compound; system; functional; remark; harmonic free energy of adsorption at 10 Pa (200 °C) [eV]; harmonic free energy of adsorption at 10 Pa (300 °C) [eV]; harmonic free energy of adsorption at 10 Pa (400 °C) [eV]
CH2CO on Mo(111); -; r2SCAN+rVV10//rev-vdW-DF2; the same calculation in rev-vdW-DF2 missed its lab check on binding energies; -1.59; -1.33; -1.06
CH3CH2CH3 on Rh(111); -; r2SCAN+rVV10//rev-vdW-DF2; "the same calculation in rev-vdW-DF2 missed its lab check on binding energies; the slab's lower magnetic state isn't used"; 0.49; 0.71; 0.93
cyclo[CH2CH2CH2CH2CH2CH2] adsorbed on Si-terminated hexagonal MoSi2(10-11); -; rev-vdW-DF2; this method missed its lab check on binding energies; 0.63; 0.84; 1.06
Ir(hfac)(CO)2 adsorbed on Ir(211); hfac: hexafluoroacetylacetonate; r2SCAN+rVV10//rev-vdW-DF2; "the same calculation in rev-vdW-DF2 missed its lab check on binding energies; some starts fell apart, so it may be short-lived"; -3.63; -3.34; -3.05
CHCCHCO on Ru(10-11); -; RPBE//rev-vdW-DF2; the same calculation in rev-vdW-DF2 missed its lab check on binding energies; -2.02; -1.69; -1.37
SiH2Cl2–TiSi2(131) adsorption system (Strukturbericht C54 substrate, Si/Ti termination, Miller indices in the a < b < c setting); -; r2SCAN+rVV10//rev-vdW-DF2; "the same calculation in rev-vdW-DF2 missed its lab check on binding energies; some starts fell apart, so it may be short-lived"; -0.46; -0.21; 0.03